DFT results

Calculations on NbVS6 (P-1) with vdW-DF2 (remark: doubtful: it includes the strain energy of another functional's geometry) yield a mixing enthalpy with respect to P-1 NbS3 and P-1 VS3 of -6.055 meV/atom.